Calculated properties

Q: What does r2SCAN on r2SCAN+rVV10 geometries give for a Xe atom (no bond to the surface) of reacted XeF2 (split into Xe (with no bond to the surface) and 2 × F (on Si)) on Si(100)-(2×1), with one Cl on each dimer atom (coverage 0.85 per nm²) (remark: other products may be lower)?
A: The ground-state q_Bader(Xe) is 0.01 e, the q_Bader(Xe) with the core hole (hole charge included) is 0.98 e and the increase in the adsorbate's Bader electron population with the core hole (an overestimate of the charge transfer) is 0.04.

Q: What does r2SCAN+rVV10 give for one Xe atom in densified vitreous SiO2 (at one cell's bottleneck, in a ring of 9 Si and 9 O atoms, centred 1.83 Å from the nearest atom of the undisturbed glass, closest contact Xe to O 2.68 Å, at the transition state) (remark: the glass is a bond-switching model)?
A: The q_Bader(Xe) is 0.08 e, the largest shift in position of a host atom is 0.98 Å and the distortion energy of the glass matrix is 3.31 eV.

Task: estimate the r2SCAN+rVV10 result for one Xe atom in Si44N62H26 model of a-SiN:H with 20% hydrogen content (at one cell's bottleneck, in a ring of 7 Si and 7 N atoms, centred 1.71 Å from the nearest atom of the undisturbed glass, closest contact Xe to H 2.51 Å, at the transition state) (remark: the glass is a bond-switching model; bonds of the glass change).
Answer: q_Bader(Xe) 0.03 e, largest shift in position of a host atom 1.37 Å and distortion energy of the glass matrix 2.57 eV

Task: estimate the r2SCAN+rVV10 result for one Xe atom in organosilicate glass (SiCOH) with 25% of its bridges as Si-CH2-Si (Si32C16O48H32 model) (at one cell's lowest site, centred 3.41 Å from the nearest atom of the undisturbed glass, closest contact Xe to H 3.42 Å, at rest) (remark: the glass is a bond-switching model).
Answer: q_Bader(Xe) 0.02 e, largest shift in position of a host atom 0.03 Å and distortion energy of the glass matrix 0.00 eV

Q: What does r2SCAN+rVV10 give for one Xe atom in borophosphosilicate glass (BPSG) with 3 B and 2 P atoms per 14 Si atoms (Si28B6P4O75 cell) (at one cell's lowest site, centred 2.95 Å from the nearest atom of the undisturbed glass, closest contact Xe to O 3.20 Å, at rest) (remark: the glass is a bond-switching model)?
A: The q_Bader(Xe) is 0.05 e, the largest shift in position of a host atom is 0.26 Å and the distortion energy of the glass matrix is 0.08 eV.

Task: estimate the r2SCAN+rVV10 result for one Xe atom in amorphous silicon oxycarbide with 9% C and no H (modelled as Si42C10O64) (at one cell's lowest site, centred 3.56 Å from the nearest atom of the undisturbed glass, closest contact Xe to O 3.57 Å, at rest) (remark: the glass is a bond-switching model).
Answer: q_Bader(Xe) 0.03 e, largest shift in position of a host atom 0.02 Å and distortion energy of the glass matrix 0.00 eV

Task: estimate the r2SCAN+rVV10 result for one Xe atom in fluorine-doped silicate glass (SiOF) with 7 at% F (Si36F8O68 supercell) (at one cell's bottleneck, in a ring of 11 Si and 11 O atoms, centred 2.09 Å from the nearest atom of the undisturbed glass, closest contact Xe to O 2.99 Å, at the transition state) (remark: the glass is a bond-switching model).
Answer: q_Bader(Xe) 0.06 e, largest shift in position of a host atom 1.10 Å and distortion energy of the glass matrix 0.99 eV

Q: What does r2SCAN+rVV10 give for one Xe atom in amorphous Si4O5N2 (at one cell's bottleneck, in a ring of 7 Si, 2 N and 5 O atoms, centred 1.6 Å from the nearest atom of the undisturbed glass, closest contact Xe to O 2.56 Å, at the transition state) (remark: a learned potential made the glass)?
A: The q_Bader(Xe) is 0.07 e, the largest shift in position of a host atom is 1.27 Å and the distortion energy of the glass matrix is 3.25 eV.